Calculated properties

When the point defect K_{Al} in wurtzite aluminium nitride (space group P6_3mc) (q = -2) is calculated with PBEsol, the on-site spring constant k_min of potassium in the most compliant direction is 10.8 eV/Å², the intermediate principal on-site spring constant k_mid of potassium is 10.8 eV/Å² and the on-site force constant of K along the stiffest direction is 11.0 eV/Å².